Simulation summary

r2SCAN run on intermetallic Ni2AuCuSn4 (space group P-3m1) finished: calculated energy gap = 0.00 eV